First-principles data

cubic MoAl<sub>12</sub> (Im-3, no. 204) was studied in r²SCAN, where its theoretical bandgap energy equals 0.00 eV.

Within r²SCAN, LaCu5Si (P3) is found to have a magnetization M of 0.00 μB per atom.